Computed values

With PBEsol, we obtain for Y2AlSi3 in Imm2 a ρ(300 K) of 32 μΩ·cm.
Calculations on intermetallic TiAgZnGa in P4mm, no. 99 with PBEsol yield a ρ(300 K) of 17 μΩ·cm.
Calculations on iridium palladium silicide (IrPdSi) in F-43m, no. 216 with PBEsol yield a ρ(300 K) of 3 μΩ·cm.
Calculations on TiNbB4 in Pmma (2 + 2 superlattice) with r²SCAN yield a ρ(300 K) of 9 μΩ·cm.
With PBEsol, we obtain for intermetallic TaMoRuPt in Pmmm, no. 47 a ρ(300 K) of 11 μΩ·cm.
Calculations on intermetallic BaAg2Al in R-3m, no. 166 with r²SCAN yield a ρ(300 K) of 20 μΩ·cm.
Calculations on magnesium indium nitride (Mg2InN) in R-3m, no. 166 with PBEsol yield a ρ(300 K) of 29 μΩ·cm.
Calculations on WNi4 in I4/m with r²SCAN yield a ρ(300 K) of 26 μΩ·cm.
With PBEsol, we obtain for Zn3Ag in P-6m2 a ρ(300 K) of 6 μΩ·cm.
With r²SCAN, we obtain for Mg2AuCu in Fm-3m (remark: doubtful: two programs disagree under PBEsol) a ρ(300 K) of 5 μΩ·cm.
Calculations on CaPdGa2Ge in I4mm with PBEsol yield a ρ(300 K) of 18 μΩ·cm.
Calculations on intermetallic Mo2IrCuAl2 in F222, no. 22 with PBEsol yield a ρ(300 K) of 36 μΩ·cm.
Calculations on intermetallic SrAg in Pm-3m, no. 221 with r²SCAN yield a ρ(300 K) of 14 μΩ·cm.
Calculations on intermetallic Cu3Ni in Pmm2, no. 25 with r²SCAN yield a ρ(300 K) of 4 μΩ·cm. In the lab, Cu0.75Ni0.25 (alloy, Fm-3m) shows a resistivity of 30.6 μΩ cm (polycrystal, 293 K, annealed, nominal composition).
With r²SCAN, we obtain for Y2LaNO2 in P-3m1, no. 164 a ρ(300 K) of 20 μΩ·cm.
Calculations on intermetallic Rh3Zn in Pm-3m, no. 221 with r²SCAN yield a ρ(300 K) of 20 μΩ·cm.